Simulation summary

| Formula | Case | Method | Remark | Binding-energy shift of the Cd 3d photoemission peak from its position in the defect-free material [eV] |
|---|---|---|---|---|
| zinc-blende cadmium(II) telluride | zinc incorporated on the cadmium sublattice, charge 0, atom: Cd with 4 Te at 2.84 to 2.85 Å, 4.6 Å from the defect | PBEsol ΔSCF on r²SCAN geometries | such values missed their lab check, which had only other elements | 0.01 |